First-principles data

| compound | case | method | remark | harmonic band position averaged over modes with intensities as weights [cm^-1] |
|---|---|---|---|---|
| amorphous SiO2 with 4.1 OH per nm² | band of the N-C stretch of CH2 bonded to C and N (mixed with the N-C stretch of CH3 bonded to N; 2 modes per cell) at the reacting site after the step O-H* + O-Hf(NEtMe)3* → (O)2Hf(NEtMe)2* + HNEtMe (earlier: Hf(NEtMe)4 binds at O-H and loses NEtMe as HNEtMe), 1.5 nm² cell | GGA-PBEsol | such values missed their lab check in r2SCAN+rVV10; one small patch, and a learned potential made the glass; the product may have lower forms | 1160 |